First-principles data

Compound & Space group & Case & Method & Remark & Result \\
\hline
alpha-Al2O3 & R-3c & Hf on Al's site next to interstitial H, charge -2, C1 symmetry, local vibrational mode: the 2nd highest of 3 & HSE06 at r2SCAN's lattice & - & harmonic frequency 1758 cm⁻¹ \\
β-Si$_3$N$_4$(10$\bar{1}$0) slab with 2.3 HCl adsorbed per nm² of its initially bare face & - & A = 1.32 nm² per surface cell & r2SCAN+rVV10 & a rebuilt layer, which a real surface needn't reach & average Bader charge, before surface modification, on surface Si atoms that receive 1 added Cl 3.12 e; mean net atomic charge (Bader) after modification, surface Si with 1 added Cl neighbors 3.19 e; average backbond length to N before the modification for surface Si bound to 1 of the added Cl (intact backbonds only) 1.644 Å; average backbond length to N after the modification for surface Si bound to 1 of the added Cl (intact backbonds only) 1.720 Å \\
gas-phase DEA reaction SnF(OH)$_3$ + e⁻ → Sn(OH)$_3$⁻ + F & - & - & r2SCAN-D4//ωB97X-D3(BJ) & not checked against measurements & 0 K thermochemical threshold energy 1.86 eV \\
initially bare GaN(10$\bar{1}$0), after replacing 4.1 N per nm² by 3 Cl each & - & reaction N(surface) + 3/2 Cl2(g) → 3 Cl(surface) + 1/2 N2(g), A = 0.99 nm² per surface cell & rev-vdW-DF2//r2SCAN+rVV10 & not checked against measurements; a rebuilt layer, which a real surface needn't reach & cumulative average reaction energy up to this coverage, starting from zero -5.09 eV \\